Calculated properties

Compound  Space group  Theory  Magnetic moment [μ_B/atom]
Cu$_3$AsO$_6$  C2/c  r2SCAN  0.0